First-principles data

Calculations on orthorhombic U3Ni4Si4 in No. 71 with r2SCAN yield a N(EF) with SOC of 1.06 per eV per atom.